Simulation summary

RbScAl4CTeSe5 (010) (space group Cm) by DFT (r2SCAN) → γ_surf 0.57 J/m²
ScCuSb (11-23) (space group R3m) by DFT (r2SCAN) → γ_surf 1.22 J/m²